Calculated properties

Task: estimate the DFT (PBEsol) result for CsRbH2Cl4 (I422, No. 97) (remark: doubtful).
Answer: reciprocal of the direction-averaged inverse hole effective mass 1.366 m_0

Task: estimate the rVV10 result for CaSnCl4 (calcium tin chloride) (C2/m, No. 12) (remark: doubtful).
Answer: reciprocal of the direction-averaged inverse hole effective mass 1.076 m_0

Q: What does TASK give for SrAlInSnO6 (R3, No. 146) (remark: doubtful)?
A: The reciprocal of the direction-averaged inverse hole effective mass is 2.629 m_0.

Task: estimate the DFT (PBEsol) result for Cd4SnSiO8 (P2/m, No. 10) (remark: doubtful).
Answer: reciprocal of the direction-averaged inverse hole effective mass 5.134 m_0

Q: What does r2SCAN meta-GGA give for KRbCdFCl3 (Imm2) (remark: doubtful)?
A: The reciprocal of the direction-averaged inverse hole effective mass is 1.238 m_0.

Task: estimate the TASK result for Ga4NSbPAs (I-4, No. 82).
Answer: reciprocal of the direction-averaged inverse hole effective mass 0.515 m_0

Q: What does DFT (PBEsol) give for GaAl2As2P (Cm)?
A: The reciprocal of the direction-averaged inverse hole effective mass is 0.224 m_0, the arithmetic mean of the Voigt and Reuss shear moduli is 42.93 GPa, the modulus of elasticity (Hill average) is 108.4 GPa, the Poisson's ratio νH in the Hill approximation is 0.263 and the Vickers hardness (empirical model) is 6.482 GPa.

Task: estimate the PBEsol+D3(BJ) result for In2AlP2As (I-4m2, No. 119).
Answer: reciprocal of the direction-averaged inverse hole effective mass 0.152 m_0

Task: estimate the N12 result for B2NP (P3m1, No. 156).
Answer: reciprocal of the direction-averaged inverse hole effective mass 0.321 m_0, arithmetic mean of the Voigt and Reuss shear moduli 191.3 GPa, modulus of elasticity (Hill average) 446.7 GPa, elastic constant C11 454.3 GPa and elastic constant C12 105.6 GPa

Task: estimate the r2SCAN meta-GGA result for Ca6SnO8 (Fm-3m).
Answer: reciprocal of the direction-averaged inverse hole effective mass 1.153 m_0

Task: estimate the r2SCAN meta-GGA result for Hf2Sn3S10 (hafnium tin sulfide) (P-3m1, No. 164).
Answer: reciprocal of the direction-averaged inverse hole effective mass 1.027 m_0

Task: estimate the r²SCAN+rVV10 result for MgSc2Se4 (magnesium scandium selenide) (R-3m, No. 166).
Answer: reciprocal of the direction-averaged inverse hole effective mass 1.154 m_0